RbHgBiF6 [P312, No. 149] was studied in r2SCAN+D3(BJ) (remark: doubtful: it includes the strain energy of another functional's geometry), where its heat of formation equals -2.31 eV per atom.

Within DFT (r2SCAN), TaIr [P4/mmm] is found to have a heat of formation of -0.64 eV per atom.

Rb3Ag2AuCl6 [C2/m, No. 12] was studied in BEEF-vdW, where its heat of formation equals -1.32 eV per atom.

TiNb2C2 [R-3m, No. 166] was studied in vdW-DF-cx, where its heat of formation equals -0.76 eV per atom.

TiTaNb4N6 [P-6m2] was studied in DFT (r2SCAN), where its heat of formation equals -1.39 eV per atom.

Ag2CoSnS4 [I-42m, No. 121] was studied in hybrid DFT (HSE06) (remark: not the ground state), where its heat of formation equals -0.48 eV per atom.

Ga4GeSb2Te [I-42m] was studied in WC (remark: doubtful: it includes the strain energy of another functional's geometry), where its heat of formation equals -0.13 eV per atom.

Within DFT (PBEsol), ordered Cd0.6Hg0.4Se [R3m, No. 160] is found to have a heat of formation of -0.42 eV per atom.

tetragonal zircon bismuth vanadate was studied in DFT (PBEsol), where its heat of formation equals -2.02 eV per atom.

Ge3S3Se2Te [P3m1, No. 156] was studied in vdW-DF3-opt2, where its heat of formation equals -0.19 eV per atom.

YCo2P2 [I4/mmm, No. 139] was studied in OFR2, where its heat of formation equals -1.06 eV per atom.

Within AM05, CdHfN2 [I-42d] (remark: doubtful: it includes the strain energy of another functional's geometry) is found to have a heat of formation of -0.73 eV per atom.

Within DFT (r2SCAN), Rb2Cd2SnTe4 [C2/m, No. 12] is found to have a heat of formation of -0.77 eV per atom.

Within DFT (PBEsol), CoNi7 [Fm-3m, No. 225] is found to have a heat of formation of 0.01 eV per atom.

silver aluminum telluride (AgAlTe2) [R-3m, No. 166] was studied in DFT (r2SCAN), where its heat of formation equals -0.27 eV per atom.

Within rev-vdW-DF2, Ca2CuN2 [I4/mmm, No. 139] (remark: doubtful: it includes the strain energy of another functional's geometry) is found to have a heat of formation of -0.72 eV per atom.

Ca2HfZrP4 [P2/m] was studied in LAK (remark: doubtful: it includes the strain energy of another functional's geometry), where its heat of formation equals -1.40 eV per atom.

Within PET-OMat-S (machine-learned potential), MoAu2Cu [P4/mmm, No. 123] is found to have a heat of formation of 0.11 eV per atom.

Mg2PdGa3 [Pmm2] was studied in hybrid DFT (HSE06), where its heat of formation equals -0.38 eV per atom.

K3BiTe4 [I-43m, No. 217] was studied in SCAN+rVV10, where its heat of formation equals -0.70 eV per atom.

Mg4Cu2In [R-3m] was studied in r2SCAN+SOC (remark: doubtful: it includes the strain energy of another functional's geometry), where its heat of formation equals -0.02 eV per atom.

Within hybrid DFT (HSE06), InGa4As3Sb2 [R3m, No. 160] is found to have a heat of formation of -0.32 eV per atom.

La2YScO6 [P1, No. 1] was studied in optB88-vdW (remark: doubtful: it includes the strain energy of another functional's geometry), where its heat of formation equals -3.82 eV per atom.

Within r2SCAN+rVV10, Sn2Mo2SSe7 [P3m1, No. 156] is found to have a heat of formation of -0.36 eV per atom.